At the r²SCAN+rVV10 level, the W_2 cluster on α-Al<sub>2</sub>O<sub>3</sub>(0001) hydroxylated with 15.3 bridging OH per nm² (lowest-energy structure found, unreacted with the surface) (remark: this method missed its lab check; may include a change of the surface itself; rests on an intact structure that is metastable against reacting with the surface) shows an energy gain per atom on clustering of isolated adatoms (positive if clustering is favorable) of 1.85 eV, an energy to remove one atom from the cluster as an isolated adatom of 3.70 eV, an energy per atom relative to the bulk metal of 5.59 eV and an average binding energy per atom of the supported cluster, free-atom reference (positive = bound) of 2.76 eV.

According to PBEsol on r²SCAN geometries, an extra Ru atom in amorphous La2Si2O7 (charge +1, Fermi level at mid-gap, mean over cells' lowest sites) (remark: not checked against measurements; a learned potential made the glass) has a formation energy in the Ru-rich limit (bulk Ru reference) of 3.32 eV and a solution energy relative to a free ruthenium atom of -4.45 eV.